Simulation summary

When a Ge–O defect pair ($\mathrm{Ge_{Al}}$–$\mathrm{O_{N}}$) in 2H-AlN (charge -1, spin 1/2, about C1 symmetry, nucleus: Al with 4 N at 1.88 to 1.90 Å, 5.15 Å from the atom with the most spin) is calculated with DD-PBE0 on HSE06 geometries (remark: this charge is never the stable one), the quadrupole coupling eQVzz/h of ²⁷Al is 2.11 MHz and the net spin on the atom (in its Voronoi cell) is 0.007 electrons.

When an interstitial Rh atom in α-Al$_{2}$O$_{3}$ (charge +2, spin 1/2, about Ci symmetry, nucleus: Al with 6 O at 1.82 to 1.99 Å, 3.73 Å from the atom with the most spin, mean of 2 alike) is calculated with PBEsol on HSE06 geometries, the quadrupole coupling eQVzz/h of ²⁷Al is -3.79 MHz and the net spin on the atom (in its Voronoi cell) is 0.004 electrons.